RhPtPd2Ga2 (Pmc2_1) | PET-MAD-S 1.6 (machine-learned potential) (remark: without LO-TO splitting) | top zone-centre optical mode 236 cm^-1
CsRbAg6Se4 (Cm) | r2SCAN | directionally averaged hole effective mass (harmonic mean) 0.585 mₑ | energy relative to the composition-weighted average of CsAg3Se2 and RbAg3Se2 in their C2/m forms 2.153 meV per atom
Pd3In2Sb (Cmcm) | PET-OMat-S (machine-learned potential) | formation enthalpy -0.46 eV per atom
InTaO3 (C2/m) | HSE06 (remark: doubtful: it includes the strain energy of another functional's geometry) | formation enthalpy -2.27 eV per atom
ScAl2Si2 (P-3m1), manganese-on-scandium substitution, doped with 7.14% manganese | BEEF-vdW (remark: doubtful: the k-mesh, or the interpolation on it, may be too coarse) | electronic density of states near the Fermi level (within about 0.4 eV) 0.357 states/eV per atom
ordered PtS0.75Se1.25, bismuth-on-platinum substitution (site 4 of 4) in a sheet, doped with 12.5% bismuth | r2SCAN | largest atomic spin magnetic moment 0.141 μB
Ca2Pd2Cu (Immm), neutral Pd-on-Cu antisite, 30-atom cell | r2SCAN | electronic density of states near the Fermi level (within about 0.4 eV) 0.347 states/eV per atom
Cu2ZnSnO4 (C2/m), neutral vacancy on the tin sublattice, 32-atom simulation cell | r2SCAN | average outward movement of the atoms coordinating the defect site 0.302 Å | maximum host-atom displacement 0.421 Å
MgAuCu2 (P4/mmm), neutral vacancy on the magnesium sublattice, 32-atom supercell, referenced to the pure elements | AM05 (remark: doubtful: it includes the strain energy of another functional's geometry) | formation enthalpy 2.25 eV
LaPd4Sn6, (001) film, about 10 Å thick (on the ordered crystal's own axes), with Ge for the outermost Sn | HSE06 (remark: doubtful) | vacuum work function 4.58 eV
indium antimonide-IV (Cmcm), ruthenium-on-indium substitution (site 1 of 2), substitution level 1/12 | SG4 (remark: doubtful: it includes the strain energy of another functional's geometry) | substitution energy E_sub 1.23 eV
PuCl3 (P63/m), Ti substituting for Pu, 1 in 6 | PBEsol | a 7.570 Å | c lattice constant 3.885 Å | average bond length at the dopant site (9 nearest neighbors) 2.748 Å | change in cell volume per atom 0.892 %